We ran DFT-r2SCAN on In2Cu9Ti (C2/m, no. 12) and found that its N(E) within ~0.4 eV of EF is 0.505 states/eV per atom.